Simulation summary

Task: estimate the DFT (r2SCAN) result for the (001) facet of vanadium monoxide (P4/nmm) (thickness t = 4.5 Å).
Answer: work function 3.39 eV

Q: What does hybrid DFT (HSE06) give for the (101) facet of Sc$_5$Cu$_4$Al (P4/mmm) (thickness t = 12.6 Å)?
A: The work function is 3.58 eV.